DFT results

We ran r²SCAN molecular dynamics on the recoil ejection of O from the surface of amorphous HfO2 with no surface termination (kick along the outward normal to the O atom, which has 4 O-Hf bonds to the surface and lies 2.20 Å below the highest atom, 1.19 nm² cell at 0 K, one trajectory after a recoil of 11.48 eV) (remark: a learned potential made the glass) and found that its attractive force drawing O back to the surface after 4.64 fs is 2.57 eV/Å, its attractive force drawing O back to the surface after 9.56 fs is 4.19 eV/Å, its attractive force drawing O back to the surface after 14.14 fs is 5.06 eV/Å, its attractive force drawing O back to the surface after 20.7 fs is 3.90 eV/Å, its attractive force drawing O back to the surface after 28.84 fs is 2.00 eV/Å and its attractive force drawing O back to the surface after 36.77 fs is 1.62 eV/Å.